formula; case; theory; remark; forward barrier [eV]; reverse barrier [eV]; reaction energy (final less initial state) [eV]
N dangling bond (back-bonded to two Si) near the nitrided SiO2/Si(110) interface; 0.3 Å into the amorphous SiO2 from interface 2, total charge 0, reaction: N-H → bare N + H in a nearby bond; HSE06; "one path at one site in one model; not checked against measurements"; 3.18; 1.02; 2.16